Simulation summary

- ordered GaSe0.5S0.5, two-dimensional structure: r2SCAN+D3(BJ) (remark: doubtful) harmonic mean of the directional hole effective masses 3.778 m_0
- trigonal ordered GaSe0.75S0.25 (P3m1): r2SCAN+rVV10 harmonic mean of the directional hole effective masses 0.355 m_0
- vacancy-ordered double perovskite HfCs2Cl6: PBEsol (remark: doubtful) harmonic mean of the directional hole effective masses 1.855 m_0
- GaTe, sheet, on the lattice of GaSe: PBEsol harmonic mean of the directional hole effective masses 0.168 m_0
- alpha-Si3N4, -2% equibiaxial strain in (0001): PBE harmonic mean of the directional hole effective masses 1.537 m_0
- tetragonal Ti2LaNaO6 (P4/mmm): TPSS (remark: doubtful) harmonic mean of the directional hole effective masses 1.225 m_0
- orthorhombic Cd2PbSeTe2 (Imm2): r2SCAN harmonic mean of the directional hole effective masses 0.688 m_0
- orthorhombic AlGaO3 (Pmn2_1), (001) plane strained biaxially by +1%, remaining dimensions unchanged: LDA (remark: doubtful) harmonic mean of the directional hole effective masses 2.479 m_0
- GeSi4C5 (R3m), on the lattice of SnSi4C5: GFN1-xTB (tight binding) harmonic mean of the directional hole effective masses 0.716 m_0
- Si2GeO6 (C222), at 10 GPa: r2SCAN (remark: doubtful) harmonic mean of the directional hole effective masses 2.375 m_0
- monoclinic GaSc5N6 (C2/m): RPBE harmonic mean of the directional hole effective masses 0.431 m_0
- monoclinic Nb2YLaO8 (C2), [001]–[010] shear strain: +3.38%: optB88-vdW (remark: doubtful) harmonic mean of the directional hole effective masses 1.775 m_0
- cubic ZrPbO3: PW91 (remark: doubtful) harmonic mean of the directional hole effective masses 1.602 m_0
- HfSi2O6 (C222): PBEsol (remark: doubtful) harmonic mean of the directional hole effective masses 1.974 m_0
- Ruddlesden-Popper TiSr2O4, -2% equibiaxial strain in (110): PW91 (remark: doubtful) harmonic mean of the directional hole effective masses 1.496 m_0
- ZrSSe, two-dimensional structure, both in-plane lattice constants changed by +3%: PBEsol harmonic mean of the directional hole effective masses 0.207 m_0, E_strain 17.00 meV atom⁻¹, average in-plane stress (tensile positive) 2.334 N/m
- rhombohedral Cd4MgSe3Te2 (R3m): PBEsol (remark: doubtful: the gap is so narrow that the bands may be inverted) harmonic mean of the directional hole effective masses 0.175 m_0
- hexagonal SnC (P6_3mc), +3% [1-100] uniaxial strain: WC harmonic mean of the directional hole effective masses 0.172 m_0, E_strain 9.887 meV atom⁻¹, uniaxial tensile stress (negative in compression) 6.458 GPa
- TaVMoO8 (Cm), -2% uniaxial strain along [001]: r2SCAN harmonic mean of the directional hole effective masses 2.249 m_0, E_strain 2.216 meV atom⁻¹, uniaxial tensile stress (negative in compression) -2.728 GPa
- rhombohedral ZnMgSiGeO6 (R3), +3% equibiaxial strain in (0001): PBE (remark: doubtful) harmonic mean of the directional hole effective masses 3.129 m_0, E_strain 24.20 meV atom⁻¹
- trigonal AlInYN3 (P3m1): PBEsol+SOC harmonic mean of the directional hole effective masses 0.710 m_0
- monoclinic ZnSn7O8 (Cm), -1% [100] uniaxial strain: LDA harmonic mean of the directional hole effective masses 2.336 m_0
- tetragonal CaO2 (I4/mmm): LDA (remark: doubtful) harmonic mean of the directional hole effective masses 1.875 m_0
- cubic TiCaO3 (Pm-3m), in the PbTiO3 lattice: r2SCAN (remark: doubtful) harmonic mean of the directional hole effective masses 1.210 m_0